Crystal  Space group  Theory  Result
ZrIr3Si2  C2/m  r2SCAN  resistivity times mean free path along worst axis 50.2 ×10⁻¹⁶ Ω m²
Sc3Mg8  R-3m  r2SCAN  resistivity times mean free path along worst axis 23.0 ×10⁻¹⁶ Ω m²
Hf$_{4}$PtAl  I422, no. 97  r2SCAN  resistivity times mean free path along worst axis 34.5 ×10⁻¹⁶ Ω m²
Ba3RhAu  P21/m  r2SCAN  resistivity times mean free path along worst axis 72.6 ×10⁻¹⁶ Ω m²
Sc$_{5}$RuGa$_{4}$  P4/mmm, no. 123  r2SCAN  resistivity times mean free path along worst axis 23.8 ×10⁻¹⁶ Ω m²
Y8Bi3SbTe4  R-3m  r2SCAN+rVV10  resistivity times mean free path along worst axis 21.2 ×10⁻¹⁶ Ω m²
Pd$_{2}$Cu$_{2}$P  Ccc2, no. 37  r2SCAN  resistivity times mean free path along worst axis 38.0 ×10⁻¹⁶ Ω m²
Mg$_{2}$NiPd  P4/mmm, no. 123  r2SCAN  resistivity times mean free path along worst axis 12.1 ×10⁻¹⁶ Ω m²; spin polarisation of current 34 %
TiIr$_{4}$Zn$_{2}$Ge  P4/mmm, no. 123  r2SCAN  resistivity times mean free path along worst axis 37.6 ×10⁻¹⁶ Ω m²
Mg$_{2}$FePd$_{9}$  P4/mmm, no. 123  r2SCAN  resistivity times mean free path along worst axis 13.9 ×10⁻¹⁶ Ω m²; spin polarisation of current 29 %
La4CoNi3  Pmm2  r2SCAN  resistivity times mean free path along worst axis 34.5 ×10⁻¹⁶ Ω m²
GdB$_{2}$ (gadolinium diboride)  P6/mmm, no. 191  r2SCAN  resistivity times mean free path along worst axis 11.6 ×10⁻¹⁶ Ω m²; spin polarisation of current 34 %
MgAu$_{5}$Zn$_{6}$  Immm, no. 71  r2SCAN  resistivity times mean free path along worst axis 12.5 ×10⁻¹⁶ Ω m²
Yb$_{3}$Re$_{2}$O$_{10}$  C2/m, no. 12  r2SCAN  resistivity times mean free path along worst axis 150 ×10⁻¹⁶ Ω m²; spin polarisation of current -99 %
V$_{6}$MoIr  Amm2, no. 38  r2SCAN  resistivity times mean free path along worst axis 10.8 ×10⁻¹⁶ Ω m²
Ti$_{2}$Ni$_{3}$Rh$_{3}$  Pmmm, no. 47  r2SCAN  resistivity times mean free path along worst axis 22.2 ×10⁻¹⁶ Ω m²; spin polarisation of current -17 %